Computed values

r2SCAN+rVV10 gives a neutral K vacancy in KMnF2Cl2 (C2/m) (24-atom cell) (remark: not the ground state) a total magnetization of the cell of 15 μB and a largest on-site spin moment of 3.252 μB. HSE06 hybrid DFT predicts that La on the Sr site (LaSr) in Sr2CoMoO6 (I4/m) (1-in-6 replacement) (remark: not the ground state) has a total magnetization of the cell of 8 μB and a largest on-site spin moment of 2.701 μB.